First-principles data

* aqueous [Mo(C2H4NO2)(H2O)4]²⁺, octahedral, quartet, ligand bound by 1 amine N and 1 carboxyl O; ligand, in any protonation state: glycinate: B3LYP-D4/C-PCM with no outer waters bond distance between the molybdenum centre and the carboxyl O donor atom 2.052 Å, Mo–N(amine) bond length 2.182 Å, shortest molybdenum–water bond length 2.146 Å, maximum Mo–O(water) bond length 2.179 Å